LiLaOSe (P4/nmm) by r²SCAN+D3(BJ) => min. optical phonon freq. at Γ (imag. as negative) 74.49 cm⁻¹, direction-averaged optical dielectric constant 5.120, orientationally averaged refractive index in the long-wavelength limit 2.263, linear birefringence (e-ray index minus o-ray index) -0.073
Mo2P3 (P-6m2) by DFT-HSE06 (remark: without LO-TO splitting) => ω_max(Γ) 588 cm⁻¹
Sn2Al3RhLa3 (P-62m) by DFT-HSE06 (remark: doubtful: it includes the strain energy of another functional's geometry) => ΔEf -0.85 eV atom⁻¹
LaPtGe2Al (I4mm), in the unit cell of LaPtGe2Si by OFR2 => DOS near EF (about ±0.2 eV) 0.379 states/eV per atom
1T-HfS2 (P-3m1), +1.5% biaxial strain in the (0001) plane, other dimensions held by r²SCAN+D3(BJ) => E_strained − E_unstrained 5.265 meV per atom, average in-plane stress (tensile positive) 2.609 GPa
GaInNb4C2 (P-6m2) by DFT-PBEsol => room-temperature resistivity 23.7 μΩ cm
Cd5SSe4 (I-4) by DFT-HSE06 => Γ-point frequency of the computational cell's topmost phonon branch 260.6 cm⁻¹
Cs3Rb3Au4I2 (C2/m) by DFT (LDA) => ΔEf -0.62 eV atom⁻¹
Li3Cs2H5 (C2/m) by DFT-r2SCAN => me* 0.78 m_0
PbSrBa2S4 (P2/m) by DFT-r2SCAN => direction-averaged optical dielectric constant 5.427, orientationally averaged refractive index in the long-wavelength limit 2.330
CdLiRbSeS (C222_1) by optB88-vdW (remark: doubtful: it includes the strain energy of another functional's geometry) => alloy formation enthalpy from the I-4m2 parent compounds RbLiCdS2 and RbLiCdSe2 3.312 meV per atom
TiTaMoRu (P4mm) by DFT-PBEsol => mean atomic volume 15.3 Å^3/atom